Mg2B (space group P-3m1, No. 164), (11-20) facet, t_film = 6.3 Å by rVV10 -> density of states within about 0.2 eV of the Fermi level 0.389 states/eV per atom